First-principles data

r²SCAN+rVV10 run on rs-Ga0.75Sc0.25N with 50 cation% Al, 0 GPa, Al24Sc12Ga12N48 quasirandom supercell, single configuration (remark: this method missed its lab check) finished: energy relative to the wurtzite phase = 279.6 meV per formula unit
r²SCAN+rVV10 on rescaled rev-vdW-DF2 geometries run on ruthenium replacing one silicon atom 4.5 Å beneath the tetragonal MoSi2(110) surface terminated by molybdenum and silicon (remark: the same calculation in rev-vdW-DF2 missed its lab check on pure metals) finished: Ru-for-Si substitution energy vs. solid ruthenium and silicon = 3.46 eV
HSE06-D3(BJ)//r²SCAN+rVV10 run on Si(100)-(2×1), with one H on each dimer atom, reaction Ru(cymene)(chd) → Ru(cymene)* + chd (Ru(cymene)(chd) = (1,3-cyclohexadiene)(p-cymene)ruthenium), 1.18 nm² cell (remark: r2SCAN+rVV10 missed its lab check on barriers; a lower path may exist; crowded by its periodic images) finished: reaction barrier from the adsorbed state = 1.61 eV, ETS − E(separated reactants) = 0.68 eV
B2GP-PLYP-D3(BJ)//ωB97X-D3(BJ) run on the gas-phase dissociative electron attachment e⁻ + SiH3F → SiH3 + F⁻ (remark: not checked against measurements) finished: thermodynamic threshold (T = 0 K) = 3.04 eV
HSE06 on r²SCAN geometries run on amorphous 1:1:2 indium-gallium-zinc oxide, O atom (bonded to 2 In and 1 Zn; 3.10 Å from the defect) at an O vacancy holding one H (charge -1; as H on metal; the missing O was bonded to 1 Ga and 2 Zn; nearest metals Zn at 1.6 Å, Zn at 1.9 Å, Ga at 2.0 Å, Zn at 2.9 Å and Ga at 3.3 Å) (remark: such values missed their lab check; a learned potential made the glass; it may ionize in a larger cell; metals trap two of the electrons, and in HSE06 such forms are almost never as stable as charge +1) finished: nuclear quadrupole coupling constant C_Q of ¹⁷O = 3.49 MHz
HSE06-D3(BJ) on r²SCAN+rVV10 geometries run on AbbA AcB structure of the antiparallel (AP) bilayer with ZrS2 above GaSe, sites labeled bottom to top, uppercase for anions and lowercase for cations, strained to the same lattice parameter (remark: not checked against measurements) finished: electrostatic potential offset between vacuum plateaus (top minus bottom) = -79.2 mV
LAK run on tetragonal SnP, structure optimized with r2SCAN finished: resistivity–mean free path product for transport along a, constant-λ approximation = 9.00 ×10⁻¹⁶ Ω m², ρ₀λ product along c (constant mean free path approximation) = 80.6 ×10⁻¹⁶ Ω m², resistivity times electron mean free path (same λ for all states, from the directional mean of the conductivity) = 12.8 ×10⁻¹⁶ Ω m²
PBE0-D3(BJ) run on gaseous CuF finished: dipole moment (magnitude) = 4.99 D, HOMO energy (E_HOMO) = -7.45 eV, calculated E_LUMO − E_HOMO = 4.41 eV, E_ZPE = 3.7 kJ mol⁻¹, standard absolute entropy, 298 K = 226 J/(mol K)
ωB97M-V//ωB97X-D3(BJ) run on gaseous IrO2Cl, name: chlorodioxoiridium finished: multiplicity of the most stable spin state = 1
DFT-r2SCAN run on amorphous 5:1:6 indium-gallium-zinc oxide, O atom (neighbours Zn at 1.87 Å (which has 3 O), In at 2.11 Å (6 O), In at 2.17 Å (6 O); 3.08 Å from the defect) at an O vacancy (charge +1; the missing O was bonded to 1 In, 1 Ga and 1 Zn; nearest metals Zn at 1.7 Å, Ga at 1.9 Å, In at 2.7 Å, Zn at 3.3 Å and Zn at 3.3 Å) (remark: not checked against measurements; a learned potential made the glass; it may ionize in a larger cell; this form is never the stable one in HSE06) finished: ¹⁷O Fermi contact term = -40.5 MHz, ¹⁷O hyperfine principal value (smallest in magnitude) = -30.5 MHz, intermediate-magnitude principal component of the oxygen-17 hyperfine interaction = -30.7 MHz, largest-magnitude principal value of the ¹⁷O hyperfine tensor = -60.4 MHz
PBEsol + defect scattering theory run on RhSi (P2_13, cubic) (remark: not checked against measurements; this defect holds the excess only above a site fraction of about 1e-04 at 400 °C; only the initial slope, as a whole at.% may add far less) finished: residual resistivity per at.% excess Rh in the dilute limit, with Rh_Si antisite defects = 727 micro-ohm cm
DD-PBE0 on r²SCAN geometries run on interstitially incorporated In in amorphous Si3N4, ground-state site in each structural model, averaged over models (remark: not checked against measurements; a learned potential made the glass; the guest binds to a flaw of the glass in some cells) finished: transition level ε(3+/+) measured from the VBM = 1.39 eV
harmonic transition-state theory on RPBE//rev-vdW-DF2 run on the reaction SiH2Cl2* → SiHCl2* + H* on Co/Si-terminated CoSi(100) precovered with 8.5 Cl per nm², 1.17 nm² cell (remark: the surface itself rearranges; getting through the layer probably has a higher barrier) finished: log10 of the unblocked reaction probability per gas-surface encounter at 300 °C (no blocking by the layer) = -25.4
optB88-vdW//rev-vdW-DF2 run on elementary step SiH2CH2CHCH2* → CH2CHCH2* + SiH2* on Si-terminated IrSi(011) (b < a < c setting) (remark: not checked against measurements) finished: ΔrE for separately adsorbed species = -0.14 eV
DFT-r2SCAN run on amorphous InGaZnO4, In atom (bonded to 5 O; 3.14 Å from the defect) at an O vacancy holding one H (charge -1; as H on metal; the missing O was bonded to 1 Ga and 3 Zn; nearest metals Zn at 1.8 Å, Zn at 1.9 Å, Zn at 2.0 Å, Ga at 3.0 Å and In at 3.3 Å) (remark: such values missed their lab check, which had only other elements; a learned potential made the glass; it may ionize in a larger cell; metals trap two of the electrons, and in HSE06 such forms are almost never as stable as charge +1; the sign means little, as η is near 1) finished: ¹¹⁵In nuclear quadrupole coupling constant (C_Q) = 88 MHz, quadrupole asymmetry parameter η = 0.91
optB88-vdW//rev-vdW-DF2 run on CH3NCH2* + O* -> CH3NCH* + OH* on Mo (321) (remark: the same calculation in rev-vdW-DF2 missed its lab check) finished: ETS − EIS, with the reactants adsorbed separately as the initial state = 1.40 eV